r²SCAN predicts that MgC₂ in P4₂/mnm, No. 136 has a hole eff. mass (directional harmonic avg.) of 1.412 m_e.